Computed values

- HNMe2 adsorbed on GaN(0001), with three F for every four top Ga atoms, coverage 0.95 per nm², intact: HSE06-D3//r²SCAN+rVV10 (remark: not checked against measurements; the slab has an unscreened polarization field; a bond of the surface opens) adsorption energy (negative if bound) -2.42 eV
- tantalum metal (Im-3m), vacancy-mediated migration of Cd, substitutional on the Ta site, paired with V_Ta: PBEsol on r²SCAN geometries (remark: the same calculation in r2SCAN missed its lab check on differences between solutes) activation energy of diffusion with equilibrium vacancies 3.91 eV, diffusion activation energy at constant vacancy concentration 0.63 eV
- indium gallium zinc oxide (P2/m), nearest-neighbor Va_{Ga}–W_{In} pair, Ga and Zn ordered in rows, charge -1, spin 1/2, on the In site with 6 O at a mean 2.19 Å, about C1 symmetry, nucleus: In with 6 O at 2.13 to 2.31 Å, 3.34 Å from the atom with the most spin: HSE06 hybrid DFT (remark: sensitive to the k-mesh) ¹¹⁵In nuclear quadrupole coupling constant 249 MHz, η 0.51, spin-up minus spin-down electron count in the atom's Voronoi cell 0.015 electrons, net s-electron spin within the atom's projector augmented-wave sphere 0.012 electrons, p-projected spin magnetization within the atom's PAW sphere 0.005 electrons, integrated d spin density inside the atomic PAW sphere 0.001 electrons
- thermal ALD of Cu on Cu(111) from Cu(hfac)(cod), then O3, then H2, doses: 10 Pa for 2 s then 100 Pa for 10 s then 100 Pa for 10 s, with 5 s purges, cod: 1,5-cyclooctadiene, hfac: hexafluoroacetylacetonate: a mean-field microkinetic model on r²SCAN+rVV10//rev-vdW-DF2 (worse than guessing on published processes) (remark: this model missed its lab check; the precursor already loosens a ligand as it lands; the model has no sink for the precursor's carbon, so any that stays limits growth; saturation is unsure, as dense layers rebuild the surface; no growth of Cu, with solid CuO favoured; that may be false, as this functional puts deposition too far uphill) net Cu growth per cycle at 100 °C 0.00 atoms/nm²
- rutile (titania), Ag_{Ti} center, charge -2, spin 1/2, about C2h symmetry, nucleus: Ti with 6 O at 1.87 to 2.05 Å, 3.49 Å from the atom with the most spin, mean of 2 alike: HSE06 hybrid DFT (remark: hardly checked against measurements for such a metal) isotropic HFCC of titanium-47 -0.13 MHz, dipolar hyperfine constant T for ⁴⁷Ti (A∥ = a_iso + 2T) -0.39 MHz
- (101) surface of α-cristobalite SiO₂ with 4.9 Q³ silanols/nm², gain peak (mostly the rock of CH3 bonded to O) in the infrared difference spectrum (after less before, reacting groups only, field normal to the surface, 20 cm-1 line width) of the step O-HfCl3* + MeOH → O-HfCl2(OMe)* + HCl (earlier: HfCl4 binds at O-H and loses Cl as HCl), in-plane cell area of 1.6 nm²: r²SCAN+rVV10 (remark: not checked against measurements; the product may have lower forms) increase in infrared intensity per cell (equivalent single line of the same height) 1.7 km/mol
- amorphous Ga-Zn-O with Ga:Zn = 1:1, Zn atom (bonded to 4 O; 3.58 Å from the defect) at an O vacancy (charge 0; the missing O was bonded to 3 Ga; nearest metals Ga at 1.5 Å, Ga at 1.9 Å, Ga at 2.1 Å, Zn at 3.2 Å and Zn at 3.6 Å): HSE06 on r²SCAN geometries (remark: such values missed their lab check; a learned potential made the glass; includes a lasting rearrangement of the glass) C_Q(⁶⁷Zn) 22.8 MHz
- BiSbTe₃ (P2/m), Moᵢ center, alloy with ordered site occupancies: r²SCAN+rVV10 with HSE06 band edges (remark: an unsure finite-size correction; a lower state may be missing; spin-orbit coupling matters here, and is left out; less sure for a partly filled d or f shell; this method missed its lab check) (3+/1+) CTL above the VBM 0.43 eV, (3+/1+) CTL below the CBM 0.17 eV, (1+/0) CTL above the VBM 0.52 eV, donor ionization energy (1+/0) 0.08 eV
- SiIN(C(CH3)(NCH3))(CH3) adsorbed on Co/Si-terminated CoSi2(110): rev-vdW-DF2 (remark: this method missed its lab check) formation energy referenced to gas-phase CH₄, NH₃, SiH₄, HI and H₂ 1.46 eV
- bare α-Al2O3(0001), surface Al atom (bonded to 3 O, and to C of the adsorbate; 0.3 Å above the adsorbate-free surface's top heavy atom) beside intact adsorbed BMe3, coverage 0.73 per nm²: r²SCAN on r²SCAN+rVV10 geometries net Bader charge of the aluminum atom in the ground state 2.47 e, net Bader charge of the core-ionized aluminum atom, core-hole charge included 2.91 e
- amorphous In-Ga-O with In:Ga = 3:1, O atom (bonded to 4 In; 3.70 Å from the defect) at an O vacancy holding two H (charge 0; as two H on metals; the missing O was bonded to 3 In and 1 Ga; nearest metals In at 2.1 Å, Ga at 2.2 Å, In at 2.3 Å, In at 2.4 Å and In at 3.3 Å): r2SCAN meta-GGA (remark: such values missed their lab check; a learned potential made the glass) oxygen-17 quadrupolar coupling C_Q -1.69 MHz, quadrupole asymmetry parameter η 0.72
- reaction Ru(dmpd)2(g) + 11 O2(g) → Ru(s) + 8 CO2(g) + 6 CO(g) + 11 H2(g), dmpd: 2,4-dimethylpentadienyl: CCSD(T) with measured sublimation enthalpies ΔH_rxn(298 K) -40.75 eV
- zincblende gallium(III) phosphide (F-43m), Pd_{Ga} center, charge 0, spin 3/2, about Td symmetry, nucleus: Pd with 4 P at 2.36 Å, part of the defect and with the most spin: HSE06 hybrid DFT (remark: the ground state is unsure) spin-up minus spin-down electron count in the atom's Voronoi cell 0.918 electrons, net s-electron spin within the atom's projector augmented-wave sphere -0.004 electrons, p-projected spin magnetization within the atom's PAW sphere 0.069 electrons, integrated d spin density inside the atomic PAW sphere 0.654 electrons
- aqueous Si-N bond scission in Si(NH₂)₂F-N(SiH₃)₂ (a cluster representing silicon nitride) by H₃PO₄ in the presence of H₃O⁺, 3 additional explicit water molecules, 1 M preassociated etchant, associative pathway: ωB97M-V/SMD//B3LYP-D4 (remark: this method missed its lab check) G(reactant complex) − G(separated reactants) at 25 °C -4.6 kJ/mol, G(first intermediate, adduct) − G(separated reactants) at 25 °C -28.2 kJ/mol, G_rel of the 2nd TS (H transfer, 25 °C, reference: reactants at infinite separation) -26.7 kJ/mol, G(INT2, adduct) − G(separated reactants) at 25 °C -61.8 kJ/mol, G_rel of the 3rd intermediate (adduct, T = 25 °C, zero at isolated reactants) -88.5 kJ/mol, ΔG(INT4) vs. separated reactants (adduct, 25 °C) -82.5 kJ/mol
- cyclo[C(CH₃)CH(O)CHCHCH]_ads → cyclo[C(CH₃)CH(O)CHCCH]_ads + H_ads at the iridium (100) surface: r²SCAN+rVV10//rev-vdW-DF2 (remark: the same calculation in rev-vdW-DF2 missed its lab check) activation energy from the adsorbed reactant 0.85 eV
- diamond cubic Si (Fd-3m), interstitial Cl, charge 0, spin 1/2, about C2 symmetry, nucleus: Si with 4 Si at 2.35 to 2.36 Å, 3.25 Å from the atom with the most spin, mean of 2 alike: HSE06 hybrid DFT (remark: the cell is far too small for this state; sensitive to the k-mesh; the isotropic part lacks core polarization) Fermi-contact hyperfine coupling a for silicon-29 -17.3 MHz, A_dip(²⁹Si) (A∥ = A_iso + 2A_dip) 0.42 MHz